First-principles data

compound & space group & functional & remark & result \\
\hline
tetragonal KCaSb & #129 & DD-RSH-CAM & - & calculated minimum direct energy gap 2.531 eV \\
orthorhombic LuCoC$_{2}$ & #38 & HSE & doubtful: the differences between the cells may be largely numerical noise or rounding; without LO-TO splitting & ω$_{max}$(Γ) 1385 cm⁻¹ \\
orthorhombic Sn$_{4}$SiGe$_{5}$ & #44 & r²SCAN & - & unit-cell edge length a 4.236 Å; b-axis lattice constant 4.249 Å; unit-cell edge length c 30.20 Å; ρ 5.292 g/cc; mean nearest-neighbour distance 2.565 Å; distance from silicon to the closest atom in its first coordination shell 2.484 Å \\
rhombohedral Hg$_{7}$S$_{2}$Se$_{2}$Te$_{3}$ & #160 & Stillinger-Weber (force field) & without LO-TO splitting & ω$_{max}$(Γ) 327 cm⁻¹ \\